SnSr₂O₂S₂ in C2/m | GGA-PBEsol | atomic volume 20 Å³ per atom
SrInP in P4/nmm | r²SCAN | N(E) within ~0.2 eV of E_F 0.214 states/eV per atom
SnKH in Ama2 | SCAN | electron effective mass 0.46 mₑ
NiIr₃ in P-6m2 | GGA-PBEsol | N(E) within ~0.4 eV of E_F 1.337 states/eV per atom